Calculated properties

compound & space group & system & functional & remark & result \\
\hline
SrNiSi & #129 & - & HSE12s & - & density of states within about 0.4 eV of the Fermi energy 0.527 states/eV per atom \\
Rh3Bi2S2 & R-3m & Mn substituting for Rh, 1 in 12 & r²SCAN & - & density of states within about 0.4 eV of the Fermi energy 0.452 states/eV per atom; spin polarization P close to the Fermi level -3.45 %; largest single-site spin moment (m$_{max}$) 3.671 μB \\
quadruple perovskite YFe$_{4}$Cu$_{3}$O$_{12}$ & #204 & - & r²SCAN & doubtful & density of states within about 0.4 eV of the Fermi energy 0.223 states/eV per atom; spin polarization P close to the Fermi level 33.14 %; largest single-site spin moment (m$_{max}$) 3.463 μB \\
SrCaPt$_{2}$Al$_{6}$ & #38 & - & PBEsol & - & density of states within about 0.4 eV of the Fermi energy 0.455 states/eV per atom; modulus of rigidity (Hill average) 35.20 GPa; Young's modulus (Voigt–Reuss–Hill average) 92.43 GPa; highest zone-center phonon frequency of the computed cell 347.2 cm^-1; mixing energy relative to SrPtAl$_{3}$ and CaPtAl$_{3}$ in the I4mm structure 2.125 meV per atom; Hill-averaged Poisson ratio 0.313 \\
HfW$_{2}$C$_{2}$ & #166 & neutral tungsten self-interstitial, 35-atom simulation cell & MS2 & - & density of states within about 0.4 eV of the Fermi energy 0.425 states/eV per atom \\
VNi & #129 & neutral nickel vacancy defect, 32-atom simulation cell & LDA & - & density of states within about 0.4 eV of the Fermi energy 1.018 states/eV per atom \\
CdSnS2 & P4/mmm & neutral S-on-Sn antisite, 32-atom cell & BEEF-vdW & - & density of states within about 0.4 eV of the Fermi energy 0.222 states/eV per atom \\
LaB4C4 & P-6m2 & - & r²SCAN & - & density of states within about 0.4 eV of the Fermi energy 0.326 states/eV per atom \\